DFT results

hybrid DFT (HSE06) gives ScZr2Ag3Al3 (Amm2) an electronic density of states near the Fermi level (within about 0.2 eV) of 0.385 states/eV per atom.
WC gives Mg<sub>3</sub>In<sub>2</sub>Ga<sub>3</sub> (Immm) an electronic density of states near the Fermi level (within about 0.2 eV) of 0.390 states/eV per atom.
BEEF-vdW gives Hf<sub>4</sub>FeCuP<sub>2</sub> (Pm) an electronic density of states near the Fermi level (within about 0.2 eV) of 0.631 states/eV per atom.
hybrid DFT (HSE06) gives U<sub>2</sub>TlSe<sub>6</sub> (Immm) an electronic density of states near the Fermi level (within about 0.2 eV) of 0.078 states/eV per atom, a spin polarization near the Fermi level of 7.48 % and a max. atomic spin moment m<sub>s</sub> of 1.941 Bohr magnetons.
DFT-PBEsol predicts that Rb<sub>2</sub>VBr<sub>5</sub> (I4mm) ([001] axis strained uniaxially by -1.6%) (remark: doubtful: the average over energy may be far from the value at the Fermi level itself, and can even change the other way) has an electronic density of states near the Fermi level (within about 0.2 eV) of 0.815 states/eV per atom.
LDA+SOC gives La2CrCu3P4 (P-4m2) (remark: doubtful) an electronic density of states near the Fermi level (within about 0.2 eV) of 0.513 states/eV per atom.
PBEsol+SOC predicts that TaRh (P4/mmm) has an electronic density of states near the Fermi level (within about 0.2 eV) of 0.734 states/eV per atom.
BEEF-vdW gives NbZnI<sub>4</sub> (C2/m) an electronic density of states near the Fermi level (within about 0.2 eV) of 0.766 states/eV per atom.
AM05 predicts that Ni<sub>2</sub>AuIn (P4/mmm) has an electronic density of states near the Fermi level (within about 0.2 eV) of 0.314 states/eV per atom and an average band velocity magnitude at E<sub>F</sub> of 4.030 10⁵ m/s.
rMS-RPBEl predicts that MoB3 (R-3m) has an electronic density of states near the Fermi level (within about 0.2 eV) of 0.255 states/eV per atom.
DFT-PBEsol gives Ru<sub>3</sub>WGe<sub>4</sub> (R3) an electronic density of states near the Fermi level (within about 0.2 eV) of 0.697 states/eV per atom.
DFT (LDA) predicts that CdHgO<sub>2</sub> (P4/nmm) has an electronic density of states near the Fermi level (within about 0.2 eV) of 0.131 states/eV per atom.